| crystal | symmetry | system | theory | remark | result |
|---|---|---|---|---|---|
| monoclinic zirconia | No. 14 | Al-C pair (Al_Zr–C_O), charge +3, at a 3-fold site of O, C1 symmetry, local vibrational mode: the 3rd highest of 3 | HSE06 at r2SCAN's lattice | its lab check passed, but had no case like this; may lie within the host's longitudinal optical band | harmonic frequency 838 cm⁻¹ |
| bare Cu(111) | - | band of the bend of NH bonded to C and two Cu (the 2nd highest in wavenumber of 4 such; one mode per cell) at the reacting site after the step aniline → NHPh* + H* (aniline dissociates at a bond to H), 0.9 nm² cell | r2SCAN+rVV10 | such values missed their lab check in r2SCAN+rVV10; the product may have lower forms | harmonic vibrational frequency 575 cm⁻¹; ν̃_harm with H replaced by ²H 531 cm⁻¹ |
| gaseous WBr2⁺ | - | quartet, cation of: tungsten dibromide | ωB97X-D3(BJ) | - | harmonic frequency 1 of 3 (lowest to highest) 46 cm⁻¹; harmonic frequency 2 of 3 (lowest to highest) 300 cm⁻¹; harmonic frequency 3 of 3 (lowest to highest) 353 cm⁻¹ |
| hydroxylated α-Al2O3(0001), with 15.3 bridging OH per nm² | - | band of the O-H stretch of hydrogen-bonded OH bonded to two Al (the lower in wavenumber of 2 such; one mode per cell) at the reacting site after the step O-H* + MoCl5 → O-MoCl4* + HCl, 1.4 nm² cell | rev-vdW-DF2 | such values missed their lab check in r2SCAN+rVV10; the product may have lower forms | harmonic vibrational frequency 3415 cm⁻¹ |
| Si(100)-(2×1), with one H on each dimer atom | - | band of the antisymmetric C-H stretch of CH3 bonded to N (the lower in wavenumber of 2 such; 5 modes per cell) at the reacting site after the step Si-H* + HfCp(NMe2)3 → Si-Hf(C5H5)(NMe2)2* + HNMe2, 1.2 nm² cell | DFT (PBEsol) | the product may have lower forms | intensity-weighted band centre (harmonic) 2915 cm⁻¹ |
| β-Si3N4(0001) surface terminated with 6.0 NH2 and 6.0 NH per nm² | - | band of the antisymmetric N-H stretch of NH2 bonded to Hf (one mode per cell) at the reacting site after the step N-HfCl3* + NH3 → N-HfCl2(NH2)* + HCl (earlier: HfCl4 binds at N-H and loses Cl as HCl), lateral cell size 1.5 nm² | rev-vdW-DF2 | such values missed their lab check in r2SCAN+rVV10; the product may have lower forms | harmonic vibrational frequency 3421 cm⁻¹ |
| amorphous SiO2 surface with 4.1 OH groups per nm² | - | band of the C-C stretch of CH bonded to two C and Hf (mixed with the skeletal bend at Hf bonded to five C, N and two O; the lower in wavenumber of 2 such; one mode per cell) at the reacting site after the step O-H* + O-Hf(C5H5)(NMe2)2* → (O)2Hf(C5H5)(NMe2)* + HNMe2 (earlier: HfCp(NMe2)3 binds at O-H and loses NMe2 as HNMe2), lateral cell size 1.5 nm² | rev-vdW-DF2 | such values missed their lab check in r2SCAN+rVV10; one small patch, and a learned potential made the glass; the product may have lower forms | harmonic vibrational frequency 1123 cm⁻¹ |
| 4H-SiC(0001) with one Si–H bond at every outermost Si atom | - | band of the bend of SiH bonded to three C (10 modes per cell) at the reacting site before the step Si-H* + MoO2Cl2 → Si-MoO2Cl* + HCl, lateral cell size 1.0 nm² | r2SCAN+rVV10 | - | intensity-weighted band centre (harmonic) 782 cm⁻¹; ν̃_harm with H replaced by ²H 579 cm⁻¹ |
| wurtzite GaN | P63mc | interstitial F, charge -1, C3v symmetry, local vibrational mode: the 2nd highest of 4 found about its light atoms, mostly of atoms other than the defect's F, 2-fold degenerate | RPBE at r2SCAN's lattice | further local modes may be missing | harmonic frequency 788 cm⁻¹ |
| Si0.25Ge0.75(001) slab with 2×1 reconstruction and H passivation of the remaining surface sites | - | band of the rock of GeH3 bonded to Si (mixed with the motion of the slab's own bonds; 4 modes per cell) at the reacting site after the step Ge2H6(g) → GeH3* + GeH3* (at the two atoms of one dimer (bare Si and bare Si)), lateral cell size 2.5 nm² | DFT (PBEsol) | the product may have lower forms | intensity-weighted band centre (harmonic) 448 cm⁻¹ |
| monoclinic hafnium oxide | No. 14 | Si-Sr pair (Si_Hf–Sr_Hf), charge -2, C1 symmetry, local vibrational mode: the highest of 3, mainly a stretch of O-Si | r2SCAN meta-GGA | its lab check passed, but had no case like this | harmonic frequency 986 cm⁻¹; wavenumber ν̃ in the harmonic approximation (Si-30 replacing Si-28 on the defect's Si site) 981 cm⁻¹; harmonic vibrational frequency with ¹⁸O substituted for ¹⁶O at an O site 1.62 Å from the defect Si atom 945 cm⁻¹ |
| bixbyite In2O3 | Ia-3 | interstitial O next to interstitial O, charge 0, C1 symmetry, local vibrational mode: the highest of 2, mainly a stretch of O-O | r2SCAN meta-GGA | its lab check passed, but had no case like this | harmonic frequency 925 cm⁻¹; harmonic vibrational wavenumber after ¹⁶O → ¹⁸O substitution of both defect O atoms 900 cm⁻¹; harmonic wavenumber after ¹⁶O → ¹⁸O isotope substitution at an O site 1.49 Å from the defect O atom 898 cm⁻¹ |
| fully passivated Ge(100)-2×1 with one OH on each dimer atom along one side of the row and one H on each along the other | - | loss peak (mostly the O-H stretch of OH bonded to Ge) in the infrared difference spectrum (after less before, reacting groups only, field normal to the surface, 20 cm-1 line width) of the step O-H* + SiMe3(NMe2) → O-SiMe3* + HNMe2, lateral cell size 1.3 nm² | r2SCAN+rVV10 | the product may have lower forms | harmonic vibrational frequency 3759 cm⁻¹ |
| indium phosphide | - | C-H pair (C_P–H_i), charge 0, C3v symmetry, local vibrational mode: the 3rd highest of 4, 2-fold degenerate | r2SCAN meta-GGA | - | harmonic frequency 518 cm⁻¹; harmonic wavenumber for a supercell of 64 lattice sites with single-k-point sampling 516 cm⁻¹; harmonic vibrational frequency of the deuterated defect (H → D) 432 cm⁻¹; harmonic LVM frequency (defect carbon as ¹³C instead of ¹²C) 503 cm⁻¹ |
| HfZrO4 | Pc | Al on Hf's site next to interstitial H, polar orthorhombic phase, Hf and Zr in alternate (001) planes, charge -2, C1 symmetry, local vibrational mode: the 2nd highest of 3 | HSE06 at r2SCAN's lattice | - | harmonic wavenumber for a supercell of 96 lattice sites with single-k-point sampling 1210 cm⁻¹ |
| magnesium oxide | - | B-B pair (B_Mg–B_Mg), charge 0, C2 symmetry, local vibrational mode: the highest of 6, shared by the defect's B and B | r2SCAN meta-GGA | its lab check passed, but had no case like this; the structure may be metastable in r2SCAN | harmonic frequency 1344 cm⁻¹; harmonic LVM frequency with the defect's B pair as ¹⁰B–¹⁰B instead of ¹¹B–¹¹B 1407 cm⁻¹ |